Computed values

We ran PBE on In₂ScGaO₆ in #146 (-2.4% uniaxial deformation along [112̄0]) and found that its lattice constant a is 5.402 Å, its lattice constant c is 14.47 Å, its density is 6.106 g/cm³, its mean distance to the nearest neighbour is 2.036 Å, its shortest distance from Ga to its first shell of neighbours is 1.959 Å and its longest distance from Ga to its first shell of neighbours is 2.156 Å. We ran PBEsol on Li₃SbO₄ in #139 and found that its lowest optical phonon at the zone centre (negative if imaginary) is -135.9 cm⁻¹, its mean electronic relative permittivity is 4.092, its long-wavelength refractive index (mean over directions) is 2.023 and its birefringence (extraordinary less ordinary index) is -0.037. When Ba₄V₆MoO₁₆ in #42 is calculated with PBE+U, the formation energy is -2.65 eV per atom. When CuSiSb₂ in #123 is calculated with rSCAN (remark: doubtful), the mean Fermi velocity is 10.41 10⁵ m/s.